{"compound": "Ge3Se2Te", "space_group": "P21/m, No. 11", "method": "BEEF-vdW", "remark": "doubtful", "electron effective mass [m_e]": 0.24}